First-principles data

According to DFT (r2SCAN), Li4IClBr2 in I-4 has a formation energy of -1.80 eV atom⁻¹.
According to DFT (r2SCAN), ScPOTeSe2 in P1 (on the lattice of AlPOTeSe2) has a mean nearest-neighbour distance of 1.983 Å and an average Sc-site bond length (first coordination sphere) of 1.953 Å.
At the DFT (r2SCAN) level, Pb2SeTe in R-3m (+3% biaxial strain in the (0001) plane) shows a (0001) out-of-plane strain of -3.129 %.
According to hybrid DFT (HSE06), HfSiC2 in Pmc2_1 has a computed VBM–CBM gap of 1.02 eV.
At the r2SCAN+SOC level, BeCdGe2Bi4 in I-4 shows a V/N of 31.7 Å³ per atom.
According to r2SCAN+D3(BJ)-ATM, fcc copper (-1% uniaxial strain along [001]) has a (ρλ)_ab of 6.493 10⁻¹⁶ Ω m², a ρλ figure of merit for c-axis transport of 6.521 10⁻¹⁶ Ω m², an energy relative to the unstrained structure of 0.154 meV atom⁻¹ and a tension-positive uniaxial stress of -0.526 GPa.
According to PET-MAD-S 1.6+D3(BJ) (machine-learned potential), rock-salt barium telluride (+1.5% biaxial strain in the (001) plane) has an average κL at 300 K of 7.309 W/(m K), a phonon thermal conductivity perpendicular to the c-axis at 300 K of 6.635 W/(m K), a lattice contribution to the c-axis thermal conductivity at 300 K of 8.657 W/(m K) and an average lattice thermal conductivity of the isotopically pure crystal at 300 K of 7.500 W/(m K).
At the DFT (PBEsol) level, BaSr2CaPt in P4/mmm shows a C33 of 47.96 GPa, a C44 of 11.22 GPa, a ħω_p (directional average) of 2.667 eV, a direction-averaged ρλ of 29.87 10⁻¹⁶ Ω m², a Poisson's ratio (Hill) of 0.275 and a vL (polycrystal) of 3.101 km/s.